DFT results

| Compound | Functional | Remark | Thermochemical threshold energy at 0 K [eV] |
|---|---|---|---|
| the gas-phase dissociative ionization e⁻ + WO2I2 → WOI2 + O⁺ + 2 e⁻ | PBE0-D3(BJ)//ωB97X-D3(BJ) | not checked against measurements | 20.65 |